Computed values

Formula	Symmetry	Theory	Volume [Å^3/atom]
InAlSc3YN6	Pmm2, #25	MACE-MPA-0 (machine-learned potential)	11.8